First-principles data

zinc-blende GaP (F-43m), Zr on Ga's site, charge -1, spin 1, about Td symmetry, nucleus: P with 3 Ga at 2.33 to 2.34 Å and 1 Zr at 2.51 Å, 2.51 Å from the atom with the most spin, mean of 4 alike
functional: HSE06
remark: the isotropic part lacks core polarization
principal ³¹P hyperfine value (smallest in size): -47.2 MHz
principal ³¹P hyperfine value (middle in size): -47.2 MHz
principal ³¹P hyperfine value (largest in size): -49.7 MHz

indium phosphide InP, defect pair of P-site S and a missing In atom, charge 0, spin 1, about Cs symmetry, nucleus: P with 4 In at 2.56 to 2.57 Å, 4.07 Å from the atom with the most spin, mean of 2 alike
functional: HSE06
remark: the ground state is unsure; the isotropic part lacks core polarization
principal ³¹P hyperfine value (smallest in size): 8.69 MHz
principal ³¹P hyperfine value (middle in size): 9.06 MHz
principal ³¹P hyperfine value (largest in size): 32.6 MHz